compound; space group; case; functional; remark; result; observed
tetragonal AgSr4(001) surface; I4/m; d_slab = 6.0 Å; PBEsol; doubtful; DOS within ~0.2 eV of EF 1.298 states/eV per atom; -
BaPd2SnSb; P21/m; (010) surface, 7.0 Å film; HSE06; -; DOS within ~0.2 eV of EF 0.496 states/eV per atom; -
cubic Sc4C3; I-43d; W at the Sc position (W_Sc), 1 of 16 replaced; HSE06; -; "calculated largest energy gap near the Fermi level 0.428 eV; calculated E_gap (HOMO-LUMO) 0.000 eV"; -
monoclinic I; P2/c; neutral Xe in an interstitial position (Xe_i), calculated in a cell of 32 atoms; rVV10; -; "calculated largest energy gap near the Fermi level 0.489 eV; calculated E_gap (HOMO-LUMO) 0.489 eV"; undoped I (Cmce): band gap = 1.3 eV
rhombohedral Ga4PdIr2Ba; R-3m; neutral Ga vacancy defect (Vac_Ga) (10-fold site), calculated in a cell of 32 atoms; HSE06; -; DOS within ~0.4 eV of EF 0.315 states/eV per atom; -
Au3Ag4Sn2; C2/m; neutral Sn-on-Ag antisite (next to 4 Ag, 4 Au and 4 Sn), 36-atom cell, from the pure elements; PBEsol; -; formation energy E_f 0.33 eV; -
orthorhombic WAs; Cmcm; -; r²SCAN; -; DOS within ~0.4 eV of EF 0.512 states/eV per atom; -
tetragonal Ga2PBi(110) surface; I-42d; d_slab = 4.2 Å; r²SCAN; -; electron affinity 3.55 eV; -
HgAsP; R3m; (11-20) surface, 7.0 Å film; r²SCAN; -; calculated energy band gap 0.16 eV; -
monoclinic InYBi2O6; Pc; -; PBEsol; -; volume 14.5 Å3/atom; -
Co3Si; I4/mcm; (101) surface, 8.0 Å film; HSEsol; -; calculated energy band gap 0.00 eV; bulk Co3Si (phase not stated): band gap = 0 eV (metallic, no gap)
InSiTe3; P-31m; -; r²SCAN+rVV10; -; "calculated largest energy gap near the Fermi level 0.630 eV; calculated E_gap (HOMO-LUMO) 0.630 eV"; -
orthorhombic InWO4(010) surface; Cmmm; d_slab = 10.5 Å; r²SCAN; -; surface formation energy 0.86 J m⁻²; -
tetragonal Na4Rb2Cs2Se3S; I4mm; -; r²SCAN; -; "orientationally averaged effective hole mass (harmonic average) 1.253 m_e; mixing energy relative to CsRbNa2S2 and CsRbNa2Se2 in the P4mm structure 3.780 meV atom⁻¹"; -
tetragonal NiRb3O2(100) surface; P42/mnm; d_slab = 12.5 Å; HSE06; -; highest spin moment of any atom 0.941 μB; -
LaRhPtAl2; P4/nmm; -; vdW-DF3-opt1; doubtful: it includes the strain energy of another functional's geometry; formation energy -1.05 eV/atom; -